With RPBE//rev-vdW-DF2, we obtain for the CH₂CH + O → CH₂C + OH reaction with all species adsorbed on Ru(0001) a transition-state energy relative to the separately adsorbed reactants of 1.29 eV.